* gallium orthoniobate [C2/m]: r2SCAN+rVV10 formation energy -2.6 eV per atom
* Mn4Sb2S7 [P-1]: r2SCAN+rVV10 bulk modulus 63 GPa
* B2 FeCo [Pm-3m], (210) surface: r2SCAN surface energy 2.9 J/m²
* Mg2TiB6 [P6/mmm]: PBEsol logarithmic mean energy of the phonons that couple 58.4 meV, London penetration depth without defects 46 nm, coherence length without defects 1146 nm, spread of the superconducting gap over the Fermi surface 419 %, product of λ and the phonons' mean square energy 1610 meV²
* Pb4MgSe5 [C2/m]: r2SCAN+rVV10 formation energy -0.8 eV per atom
* B2OS2 [P-3m1], temperature: 300: Boltzmann equation in r2SCAN+rVV10 mean width of the phonons, as a share of their frequency, in r2SCAN with dispersion forces at 300 K 1.1 %, share of the lattice thermal conductivity that is tunnelling between modes at 300 K by the Boltzmann equation in r2SCAN 0.00 %
* CrN2 [P-6m2]: harmonic phonons in HSE06 (as a correction to r2SCAN's) lowest optical phonon at Γ (negative if imaginary) by HSE06 670 cm⁻¹, highest phonon at Γ without the LO shift by HSE06 1229 cm⁻¹, lowest frequency by HSE06 among the waves that double the primitive cell (negative if imaginary) 234 cm⁻¹, most imaginary phonon (negative, or 0 if there is none) by HSE06 0 cm⁻¹, top of the phonon spectrum by HSE06 1229 cm⁻¹, mean phonon frequency by HSE06 638 cm⁻¹
* (110) Ta2As surface [Pnnm]: r2SCAN+rVV10 surface energy 2.2 J/m²